Calculated properties

[r²SCAN] CrIrTeO6 (space group P42nm), (110) surface: IP = 5.97 eV
[r²SCAN+rVV10] TiNb5SnTe (space group Fmmm): ΔEf = -0.31 eV atom⁻¹
[HSE06] AgThNSe (space group P4/nmm): electronic part of the relative permittivity (εel) = 8.17, frequency of the lowest Γ-point optical mode = 38 1/cm, highest Γ-point phonon frequency including LO–TO splitting = 626 1/cm
[Meep, on r²SCAN with the gap of HSE06] NaCaTiTaO6 (space group Pc, monoclinic): metalens zone efficiency at 365 nm = 78 %